DFT results

Within r2SCANh, Li2YScO4 in I-4m2 is found to have an average volume per atom of 11.4 A^3/atom.